Formula & Space group & Functional & Calculated least direct gap [eV] & Calculated band gap with spin-orbit coupling [eV] \\
\hline
AgZn2InO4 & I-42m, no. 121 & HSE06 & 1.17 & 1.12 \\